First-principles data

Formula & Space group & System & Method & Remark & Longitudinal speed of sound in a polycrystal [km/s] & Transverse speed of sound in a polycrystal [km/s] & Elastic Debye temperature [K] \\
\hline
Zn5NiSe8 & F-43m & - & MACE-MPA-0 (machine-learned potential) & - & 3.802 & 1.608 & 194.1 \\
ordered Mg$_{0.4}$Cd$_{0.4}$Zn$_{0.2}$Se & Imm2, orthorhombic & - & PBEsol & - & 4.013 & 1.902 & 214.7 \\
LiVPtZn & F$\bar{4}$3m, cubic & at the lattice parameters of LiNbPtZn & N12 & - & 4.330 & 2.490 & 339.0 \\
V$_{2}$WFe & Fm$\bar{3}$m, cubic & - & MACE-MPA-0 (machine-learned potential) & - & 6.005 & 2.843 & 401.0 \\
FeTi$_{2}$S$_{4}$ & Fd$\bar{3}$m, cubic & - & SevenNet-l3i5 (machine-learned potential) & not the ground state & 5.640 & 1.950 & 252.4 \\
Zr$_{8}$V$_{3}$CrIr$_{4}$ & Pm$\bar{3}$m, cubic & - & PET-OMat-S (machine-learned potential) & - & 4.957 & 2.360 & 303.3 \\
ZnCu$_{7}$ & Fm$\bar{3}$m, cubic & - & MACE-MPA-0 (machine-learned potential) & - & 4.590 & 2.242 & 325.2 \\
Mg$_{6}$SnSiNF & F$\bar{4}$3m, cubic & - & PET-MAD-S 1.6 (machine-learned potential) & - & 6.221 & 3.615 & 471.6 \\